Calculated properties

gaseous B(OMe)2, name: dimethoxoboron; ωB97M-V//ωB97X-D3(BJ); B 2s share of the orbital emptied by vertical ionization: 35 %; B 2p share of the orbital emptied by vertical ionization: 32 %; O 2p share of the orbital emptied by vertical ionization: 21 %; share of the orbital emptied by vertical ionization that lies outside the free atoms' occupied shells: 10 %; root-mean-square radius of the orbital emptied by vertical ionization: 1.4 Å